Simulation summary

tetragonal ordered Ge$_{0.2}$Si$_{0.8}$C in I$\bar{4}$m2, #119 / GFN1-xTB (tight binding) (remark: without LO-TO splitting) / ω$_{max}$(Γ) 754 1/cm